Within PBEsol, LuAcNa$_2$Se$_4$ (#10) is found to have a volume per atom of 26.9 Å³/atom.

Zn$_2$SnSiBiAs$_3$ (#1) was studied in SevenNet-l3i5 (machine-learned potential), where its compression modulus equals 48 GPa.

PbGe$_3$Si (#44) was studied in SOGGA, where its ΔE$_f$ equals 0.20 eV atom⁻¹.

full-Heusler AlFeCo$_2$ (under biaxial strain of -2% in the (001) plane) was studied in PBEsol, where its volume per atom equals 11.0 Å³/atom.

Within r2SCAN, W (Pm-3n) (+1% uniaxial strain along [110]) is found to have a calculated band gap of 0.00 eV. In the lab, unstrained W (β, Pm-3n) shows a band gap of 0 eV (a metal, no gap).

BaNa$_4$Sb$_2$ (#166) was studied in B3PW91, where its calculated smallest valence-to-conduction band gap at the same k-point equals 1.685 eV.

Within HSE06, A15 iron (remark: without LO-TO splitting) is found to have a highest phonon wavenumber at q = 0 (without LO–TO splitting) of 376 1/cm.

Al$_3$ZnBa (#119) was studied in PBEsol (remark: without LO-TO splitting), where its highest phonon wavenumber at q = 0 (without LO–TO splitting) equals 311 1/cm.

In2Br5Cl (P1) was studied in rVV10, where its ΔE$_f$ equals -1.12 eV atom⁻¹.

aluminum nitride was studied in r²SCAN+D3(BJ), where its static dielectric constant κ equals 8.1. Experimentally, it has a static permittivity of 9.1 (hexagonal).

Within PET-OMAD-S (machine-learned potential), Os$_2$YSi$_2$ (#139) is found to have a compression modulus of 159 GPa.

Within HSE06, BaBi2Al2O7 (R32) (+0.75% biaxial strain in the (0001) plane) is found to have a lowest optical-branch frequency at the BZ center (negative for an imaginary mode) of 34.89 1/cm.